Simulation summary

* ZrPSe [Immm]: r2SCAN mean atoms-in-molecules (AIM) basin volume for Zr 13.0 Å³, mean atoms-in-molecules (AIM) basin volume for P 21.4 Å³, mean atoms-in-molecules (AIM) basin volume for Se 23.7 Å³
* half-Heusler ScAuSn [F-43m]: r2SCAN mean atoms-in-molecules (AIM) basin volume for Sc 12.0 Å³, mean atoms-in-molecules (AIM) basin volume for Au 29.0 Å³, mean atoms-in-molecules (AIM) basin volume for Sn 26.6 Å³
* rhombohedral RbLuSe2 [R-3m]: r²SCAN+rVV10 mean atoms-in-molecules (AIM) basin volume for Rb 27.6 Å³, mean atoms-in-molecules (AIM) basin volume for Lu 14.7 Å³, mean atoms-in-molecules (AIM) basin volume for Se 36.6 Å³
* trigonal AlSiAsSe [P3m1]: r²SCAN+rVV10 mean atoms-in-molecules (AIM) basin volume for Al 7.2 Å³, mean atoms-in-molecules (AIM) basin volume for Si 20.9 Å³, mean atoms-in-molecules (AIM) basin volume for As 31.4 Å³, mean atoms-in-molecules (AIM) basin volume for Se 36.6 Å³